Simulation summary

ordered Mg₀.₇₅Zn₀.₂₅S in Cmmm by r²SCAN → average κL at room temperature 3.138 W/(m K), directionally averaged lattice thermal conductivity at room temperature without isotope scattering 3.167 W/(m K)
SbSeCl in R3m by PET-OMAD-S+D3(BJ) (machine-learned potential) → average κL at room temperature 2.015 W/(m K), κ_lat ⊥ c at room temperature 2.567 W/(m K), lattice contribution to the c-axis thermal conductivity at room temperature 0.909 W/(m K), directionally averaged lattice thermal conductivity at room temperature without isotope scattering 2.027 W/(m K)
hexagonal zinc metatitanate by PET-OMat-S (machine-learned potential) → average κL at room temperature 4.168 W/(m K), κ_lat ⊥ c at room temperature 4.302 W/(m K), lattice contribution to the c-axis thermal conductivity at room temperature 3.902 W/(m K), directionally averaged lattice thermal conductivity at room temperature without isotope scattering 4.198 W/(m K)
Cs2NiF6 in Fm-3m by PET-OMat-S (machine-learned potential) → average κL at room temperature 0.889 W/(m K), directionally averaged lattice thermal conductivity at room temperature without isotope scattering 0.889 W/(m K)